DFT results

crystal, case, method, E_strained − E_unstrained [meV/atom], stress in shear [GPa]
2H-WSSe, +4.5% shear deformation between [1-100] and [11-20], PBE+D3(BJ), 10.70, 4.091